DFT results

α-quartz SiO2 [P3221], P on Si's site next to interstitial O, charge 0, spin 1/2, about C2 symmetry, nucleus: O with 1 Si at 1.61 Å and 1 P at 1.65 Å, 2.14 Å from the atom with the most spin, mean of 2 alike / r2SCAN on HSE06 geometries / nuclear quadrupole coupling constant of ¹⁷O -6.45 MHz / net spin within the atom's Voronoi cell 0.129 electrons